Computed values

RbAu3Se2 [P-3m1] was studied in r²SCAN+rVV10, where its dE_g/dP equals -154 meV/GPa, its calculated dE_g/d ln V equals 3.14 eV, its calculated volume deformation potential of the minimum direct band gap equals 1.18 eV and its bulk modulus B equals 20.4 GPa. Within r²SCAN+U, Mg14FeCrO16 [Pmmm] is found to have a dE_g/dP of -26.1 meV/GPa, a calculated dE_g/d ln V of 4.35 eV, a logarithmic volume derivative of the magnetic moment of 0.08 and a bulk modulus B of 166 GPa. BaAc2BeS5 [I4/mcm] was studied in r²SCAN, where its dE_g/dP equals -29.5 meV/GPa, its calculated dE_g/d ln V equals 1.88 eV, its calculated volume deformation potential of the minimum direct band gap equals 1.54 eV and its bulk modulus B equals 63.8 GPa. SrGdCuSe3 [Pnma] was studied in r²SCAN+rVV10, where its dE_g/dP equals -16.1 meV/GPa, its calculated dE_g/d ln V equals 0.84 eV, its calculated volume deformation potential of the minimum direct band gap equals 0.84 eV, its logarithmic volume derivative of the magnetic moment equals 0.01 and its bulk modulus B equals 52.2 GPa.